First-principles data

Zr₂MoIn in P4/mmm, no. 123 / r²SCAN (remark: the crystal is unstable) / negative of the reaction energy for H₂ uptake: 1.90 eV per molecule